Computed values

- dissociation of adsorbed Co(CH₂CHCH₂)(CO)₃ into adsorbed Co(CH₂CHCH)(CO)₃ and H on Co/Si-terminated CoSi(100) with 20.5 preadsorbed Co atoms per nm², in-plane cell area 1.56 nm²: RPBE//rev-vdW-DF2 (remark: may include the slab's own magnetism; DFT didn't follow the whole path) transition-state energy relative to the gas-phase reactant -0.43 eV
- SiH₂Cl₂* → SiHCl₂* + H* over Si-terminated NiSi₂(111) in the presence of 1.7 PF₃ per nm², in-plane cell area 1.15 nm²: RPBE//rev-vdW-DF2 transition-state energy relative to the gas-phase reactant 0.82 eV, transition-state destabilization relative to the clean surface, both energies referenced to the gas (positive = less stable) 0.04 eV
- reaction Sc(acac)3* → Sc(CH3C(O)CHC(CH2)O)(acac)2* + H* on Al/Sc-terminated Al3Sc(111) precovered with 15.3 Al per nm², 2.03 nm² cell, acac: acetylacetonate: rev-vdW-DF2 (remark: this method missed its lab check on clean surfaces' barriers; the surface itself rearranges; the layer rearranges into a higher form than its reference, and a lower one may exist) transition-state energy relative to the gas-phase reactant -1.07 eV
- reaction Rh(EtCp)(cod)* → Rh(cyclo[CCH2CH2CHCHCH2CH2CH])(EtCp)* + H* on Rh(211) precovered with 1.1 (EtCp) per nm², 1.78 nm² cell, cod: 1,5-cyclooctadiene: optB88-vdW//rev-vdW-DF2 (remark: the same calculation in rev-vdW-DF2 missed its lab check on clean surfaces' barriers; DFT didn't follow the whole path) transition-state energy relative to the gas-phase reactant -2.19 eV
- reaction Rh(CH2CHCH2)(CO)2* → Rh(CO)2* + CH2CHCH2* on Si-terminated MnP-type RhSi(011) (axes b < a < c) precovered with 7.6 I per nm², in-plane cell area 1.58 nm²: rev-vdW-DF2 (remark: this method missed its lab check on clean surfaces' barriers; the surface itself rearranges; the layer rearranges into a higher form than its reference, and a lower one may exist; only an estimate, as no saddle converged) transition-state energy relative to the gas-phase reactant 1.73 eV
- reaction Pt(CH3)2(CO)2* → Pt(CH3)(CO)2* + CH3* on Si-terminated PtSi(011) (axes b < a < c) precovered with 3.8 N(CH3)2 per nm², in-plane cell area 1.58 nm²: RPBE//rev-vdW-DF2 transition-state energy relative to the gas-phase reactant 1.97 eV, transition-state destabilization relative to the clean surface, both energies referenced to the gas (positive = less stable) 1.72 eV
- reaction Ni(EtCp)2* → Ni(cyclo[C(CHCH3)CHCHCHCH])(EtCp)* + H* on Ni/Si-terminated NiSi(111) precovered with 2.6 N(CH3)2 per nm², in-plane cell area 1.54 nm²: optB88-vdW//rev-vdW-DF2 (remark: the same calculation in rev-vdW-DF2 missed its lab check on clean surfaces' barriers; any barrier to entering the layer is left out) transition-state energy relative to the gas-phase reactant -0.71 eV
- H₂O* → OH* + H* on ethylbenzene-precovered Mo(321) (1.2 molecules/nm²), 1.67 nm² cell, PhEt: ethylbenzene: rev-vdW-DF2 (remark: this method missed its lab check on clean surfaces' barriers; any barrier to entering the layer is left out) transition-state energy relative to the gas-phase reactant -0.40 eV
- the reaction IrF6* → IrF5* + F* on Ir(211) precovered with 7.3 CO per nm², 1.09 nm² cell: RPBE//rev-vdW-DF2 (remark: the layer has a lower arrangement that the search missed; the barrier may be too high, as the path starts above the reactants' lowest state; the layer rearranges into a higher form than its reference, and a lower one may exist; any barrier to entering the layer is left out) transition-state energy relative to the gas-phase reactant 0.16 eV
- chd(ads) → cyclo[CH₂CHCHCHCHCH](ads) + H(ads) on PF₃-precovered Ru(0001) (2.9 PF₃ per nm²), 1.02 nm² cell, chd: 1,3-cyclohexadiene: RPBE//rev-vdW-DF2 (remark: any barrier to entering the layer is left out) transition-state energy relative to the gas-phase reactant -0.04 eV
- reaction Ti(CH₃)Cl₃* → TiCl₃* + CH₃* on Si-terminated C54-TiSi₂(111) precovered with 17.6 Ti per nm², in-plane cell area 1.36 nm²: r2SCAN+rVV10//rev-vdW-DF2 (remark: the same calculation in rev-vdW-DF2 missed its lab check on clean surfaces' barriers) transition-state energy relative to the gas-phase reactant -4.92 eV
- SiCl₃N(CH₃)₂* → SiCl₂N(CH₃)₂* + Cl* on the Si-terminated Mo₅Si₃(110) surface: RPBE//rev-vdW-DF2 (remark: the saddle is mainly another motion than the bond's breaking) transition-state energy relative to the gas-phase reactant 1.19 eV
- the reaction SiH2I2* → SiHI2* + H* on Si-terminated tetragonal WSi2(112) precovered with 9.6 CO per nm², 1.24 nm² cell: rev-vdW-DF2 (remark: this method missed its lab check on clean surfaces' barriers; the layer has a lower arrangement that the search missed; the surface itself rearranges; counts from the reactant's rearranged layer; the search may have missed a lower arrangement of the layer; may include a further rebuilding of the surface; the layer is metastable; only an estimate, as no saddle converged; the top lies below the separated reactants or products) transition-state energy relative to the gas-phase reactant 0.80 eV
- reaction TiI4* → TiI3* + I* on Al-terminated γ-TiAl(110) precovered with 3.7 CH3CH(CH2)CH3 per nm², in-plane cell area 1.37 nm²: optB88-vdW//rev-vdW-DF2 (remark: the same calculation in rev-vdW-DF2 missed its lab check on clean surfaces' barriers; the surface itself rearranges; the layer rearranges into a higher form than its reference, and a lower one may exist; may include a further rebuilding of the surface; DFT didn't follow the whole path) transition-state energy relative to the gas-phase reactant 0.58 eV
- dissociation of adsorbed AlH(CH₃)₂ into Al(CH₃)₂* and H* on the Al/Ni-terminated (110) surface of NiAl at an EtCp precoverage of 3.0 nm⁻², in-plane cell area 1.64 nm²: r2SCAN+rVV10//rev-vdW-DF2 (remark: the same calculation in rev-vdW-DF2 missed its lab check on clean surfaces' barriers; the layer rearranges into a higher form than its reference, and a lower one may exist; any barrier to entering the layer is left out) transition-state energy relative to the gas-phase reactant -1.35 eV
- the reaction SiCl4* → SiCl3* + Cl* on Si-terminated Mo3Si(110) precovered with 7.4 Br per nm², 1.35 nm² cell: RPBE//rev-vdW-DF2 (remark: the saddle has no imaginary mode on a rigid slab; the layer rearranges into a higher form than its reference, and a lower one may exist; a lower path may have been missed) transition-state energy relative to the gas-phase reactant 3.95 eV
- elementary step MoOCl₄* → MoOCl₃* + Cl* on Si-terminated MoSi₂(112) (tetragonal phase) at an initial Cl* coverage of 6.5 nm⁻², in-plane cell area 1.24 nm²: r2SCAN+rVV10//rev-vdW-DF2 (remark: the same calculation in rev-vdW-DF2 missed its lab check on clean surfaces' barriers; the saddle has no imaginary mode on a rigid slab; the surface itself rearranges; the layer rearranges into a higher form than its reference, and a lower one may exist; may include a further rebuilding of the surface; any barrier to entering the layer is left out) transition-state energy relative to the gas-phase reactant -0.86 eV
- reaction Si3H8* → SiH3SiH2* + SiH3* on Ni-terminated δ-Ni2Si(100) (axes b < a < c) precovered with 5.7 Cl per nm², in-plane cell area 1.05 nm²: RPBE//rev-vdW-DF2 (remark: only an estimate, as no saddle converged) transition-state energy relative to the gas-phase reactant 0.89 eV
- the reaction IrCl(CO)3* → IrCl(CO)2* + CO* on Al/Ir-terminated IrAl(110) precovered with 15.6 Ir per nm², 1.02 nm² cell: r2SCAN+rVV10//rev-vdW-DF2 (remark: the same calculation in rev-vdW-DF2 missed its lab check on clean surfaces' barriers; the barrier may be far too high, as the path may not begin at the reactant's lowest pose) transition-state energy relative to the gas-phase reactant -3.88 eV
- the reaction AlH3(N(CH3)3)* → AlH2(N(CH3)3)* + H* on Al-terminated RuAl(100) precovered with 2.5 Me-amd per nm², 1.61 nm² cell, Me-amd: N,N'-dimethylacetamidinate: rev-vdW-DF2 (remark: this method missed its lab check on clean surfaces' barriers; any barrier to entering the layer is left out) transition-state energy relative to the gas-phase reactant -0.80 eV
- reaction Cu(hfac)2* → Cu(CF3C(O)CC(CF3)O)(hfac)* + H* on Al-terminated θ-CuAl2(001) precovered with 10.9 H per nm², 1.83 nm² cell, hfac: hexafluoroacetylacetonate: rev-vdW-DF2 (remark: this method missed its lab check on clean surfaces' barriers; the barrier may be too high, as the path starts above the reactants' lowest state; the surface itself rearranges; the layer rearranges into a higher form than its reference, and a lower one may exist; a lower path, on which other bonds change too, may exist; further bonds break past the saddle) transition-state energy relative to the gas-phase reactant -1.17 eV, transition-state destabilization relative to the clean surface, both energies referenced to the gas (positive = less stable) 2.74 eV